Computed values

Within r²SCAN+rVV10 on r²SCAN geometries, the recoil ejection of HfCl2 from the surface of reconstructed clean m-HfO₂(001) surface, subsequently with O exchanged for 2 Cl (2.8 per nm²) (outward normal recoil on the HfCl₂ moiety as a whole, bridging ligands shared with neighbours included, surface coordination 3 Hf-O/2 Cl-Hf, Hf 2.27 Å down from the highest atom, 1.06 nm² surface cell, 0 K) (remark: not checked against measurements) is found to have a frozen-atom removal energy (to take neutral HfCl2 far away with every atom frozen) of 15.46 eV.